Ag<sub>2</sub>Sn<sub>3</sub>Te<sub>4</sub> [#12] was studied in r2SCAN+rVV10, where its electron eff. mass (13° off the (100) normal) equals 0.18 m₀ and its effective electron mass m*<sub>e</sub> (⊥ to that direction) equals 0.12 m₀.
Within r2SCAN+rVV10, KRuH<sub>2</sub>Cl<sub>8</sub> [#2] is found to have a m<sub>e</sub>* (12° from [1−11]) of 20 m₀, a m<sub>e</sub>* (22° from [110]) of 32 m₀ and a m<sub>e</sub>* (19° from [011]) of 38 m₀.
Within r2SCAN+rVV10, C5H2N2O6U [C2/c] is found to have an effective mass of electrons along the crystallographic b axis of 6.6 m₀ and an electron effective mass along c of 11 m₀.
Within r2SCAN+rVV10, MgHgSe2 [P-4m2] is found to have an in-plane (ab) electron effective mass of 0.12 m₀ and an electron effective mass along c of 0.15 m₀.
AgTiWO<sub>6</sub> [#15] was studied in DFT (r2SCAN), where its m<sub>e</sub>* (24° from [101]) equals 1.1 m₀, its effective mass of electrons along the crystallographic b axis equals 4.3 m₀ and its m<sub>e</sub>* (9° from [10−1]) equals 4.7 m₀.
Ba<sub>4</sub>Ru<sub>3</sub>TaO<sub>12</sub> [#166] was studied in DFT (r2SCAN), where its in-plane (ab) electron effective mass equals 4.5 m₀.
MgPTe<sub>3</sub> [#12] was studied in r2SCAN+rVV10, where its effective mass of electrons along the crystallographic b axis equals 0.33 m₀, its m<sub>e</sub>* (17° from [10−1]) equals 0.39 m₀ and its m<sub>e</sub>* (12° from [101]) equals 1.1 m₀.
Cr2O3 [Pbcn] was studied in r2SCAN+U, where its electron effective mass along the a axis equals 2.0 m₀, its effective mass of electrons along the crystallographic b axis equals 3.7 m₀ and its electron effective mass along c equals 18 m₀.
Within r2SCAN+rVV10, Cs<sub>3</sub>Cu<sub>2</sub>Br<sub>5</sub> [#62] is found to have an effective mass of electrons along the crystallographic b axis of 0.33 m₀, an electron effective mass along c of 0.37 m₀ and an electron effective mass along the a axis of 0.40 m₀.
Na<sub>2</sub>GaAlS<sub>4</sub> [#82] was studied in DFT (r2SCAN), where its in-plane (ab) electron effective mass equals 0.33 m₀ and its electron effective mass along c equals 0.35 m₀.
Within DFT (r2SCAN), YBiGeO5 [Pbca] is found to have an electron effective mass along c of 0.53 m₀, an effective mass of electrons along the crystallographic b axis of 0.59 m₀ and an electron effective mass along the a axis of 0.61 m₀.
Within r2SCAN+rVV10, SnSb<sub>3</sub>As [#9] is found to have a m<sub>e</sub>* (5° from [101]) of 0.075 m₀, an electron effective mass in a direction tilted 22 degrees from the c axis of 0.48 m₀ and an effective mass of electrons along the crystallographic b axis of 0.74 m₀.
tetragonal PdFr2I2Cl4 [I4/mmm, No. 139] was studied in r2SCAN+rVV10, where its in-plane (ab) electron effective mass equals 2.9 m₀ and its electron effective mass along c equals 0.080 m₀.
Ag<sub>2</sub>AlAsS<sub>4</sub> [#1] was studied in DFT (r2SCAN), where its electron effective mass in a direction tilted 19 degrees from the c axis equals 0.65 m₀, its m<sub>e</sub>* (14° from [1−10]) equals 1.6 m₀ and its m<sub>e</sub>* (2° from [11−1]) equals 2.1 m₀.
CoAuO2 [P63/mmc] was studied in r2SCAN+U, where its in-plane (ab) electron effective mass equals 0.89 m₀ and its electron effective mass along c equals 0.66 m₀.
Within r2SCAN+U, RbSrUBr<sub>6</sub> [#163] is found to have an in-plane (ab) electron effective mass of 12 m₀.